DFT results

[DFT-PBEsol] WMo (space group Cmmm), (010) surface, 11.2 Å film: WF = 4.4 eV
[DFT-PBE] TaWGe2Si2 (space group C2/m), (100)-oriented surface, 12.3-Å-thick slab: WF = 4.2 eV
[DFT-PBEsol] GeSiCSn (space group R3m), (11-20)-oriented surface, 9.4-Å-thick slab: WF = 4.5 eV
[DFT-PBE] L12 NiAu3 (space group Pm-3m), (111) surface, 4.6 Å film: WF = 5.4 eV
[PBE+rVV10L] C54 TiGe2, (100)-oriented surface, 7.5-Å-thick slab: WF = 4.1 eV
[WC] Cu, (001) film, thickness t ≈ 14 Å: WF = 4.7 eV
[DFT-PBE] PtNiSi2 (space group Pmc21), (010) surface, 17.6 Å film: WF = 4.7 eV
[LAK] half-Heusler TaFeSb, (110)-oriented surface, 10.4-Å-thick slab: WF = 4.1 eV
[DFT (LDA)] ordered Hf0.5Ti0.5N (space group P-6m2), (11-20)-oriented surface, 4.5-Å-thick slab: WF = 3.9 eV
[DFT-PBE] ordered Hf0.6Ti0.4N (space group C2/m), (100)-oriented surface, 13.6-Å-thick slab: WF = 4.1 eV
[DFT (LDA)] La2Ni2I (space group P-6m2), (11-20)-oriented surface, 8.1-Å-thick slab: WF = 3.3 eV
[DFT-r2SCAN] CaSb2, (010) film, thickness ~9 Å, Eu replacing the outermost Ca atoms: WF = 3.7 eV
[DFT-PBEsol] Hf3C2N (space group Immm), (001)-oriented surface, 14.6-Å-thick slab: WF = 3.9 eV
[DFT-PBE] MnP-type PdGe, (001)-oriented surface, 6.2-Å-thick slab: WF = 4.1 eV
[PW91] rock-salt InN (space group Fm-3m), (001)-oriented surface, 13.9-Å-thick slab: WF = 4.2 eV
[DFT (LDA)] RhNiAl2 (space group P4/mmm), (110)-oriented surface, 10.4-Å-thick slab: WF = 5.0 eV
[DFT-PBEsol] Nb2CS2, Sb substituting for S in a sheet, 7.14% Sb (remark: doubtful): WF = 5.6 eV
[DFT-PBE] Fe2Co (space group Fmmm), (001)-oriented surface, 18.1-Å-thick slab: WF = 4.8 eV
[DFT-PBEsol] TaN (space group P-62m), (10-10) surface, 12.0 Å film: WF = 4.5 eV; vs lab value: TaN (phase not stated): work function = 4.3 eV (film, approximate, gate metal)
[DFT (LDA)] fluorite-type CoSi2 (space group Fm-3m), (111)-oriented surface, 12.2-Å-thick slab: WF = 5.2 eV; vs lab value: CoSi2 (Fm-3m): work function = 4.4 eV
[rVV10] Y2Sc3AlN6 (space group C2/m), (010)-oriented surface, 4.9-Å-thick slab: WF = 3.2 eV
[DFT-r2SCAN] Ni3In2Bi2 (space group C2/m), (001)-oriented surface, 5.1-Å-thick slab: WF = 4.2 eV
[DFT-PBEsol] NbAl (space group P-6m2), (11-20)-oriented surface, 7.3-Å-thick slab: WF = 3.9 eV
[BLYP] FeB-type TiSi (space group Pnma), (100)-oriented surface, 6.5-Å-thick slab: WF = 2.5 eV
[DFT-PBEsol] L1₁-ordered PtCu, (11-20)-oriented surface, 5.4-Å-thick slab: WF = 5.2 eV
[DFT (LDA)] WSSe (space group R3m), sheet, thickness of 4 layers (remark: doubtful): WF = 5.9 eV
[DFT-PBE] CuSe2 (space group Pnnm), (100) surface, 12.4 Å film: WF = 5.0 eV
[DFT-r2SCAN] Li2PdAl (space group F-43m), (110)-oriented surface, 8.6-Å-thick slab: WF = 3.9 eV
[DFT (LDA)] Zr5CN4 (space group I4/mmm), (110)-oriented surface, 6.9-Å-thick slab: WF = 3.0 eV
[DFT-PBE] VCrBr6, sheet: WF = 5.7 eV
[DFT-PBEsol] ordered Sc0.5In0.5N (space group P4/mmm), (110)-oriented surface, 6.8-Å-thick slab: WF = 3.9 eV
[DFT-PBE] NiCu2 (space group Immm), (100) surface, 5.0 Å film: WF = 4.5 eV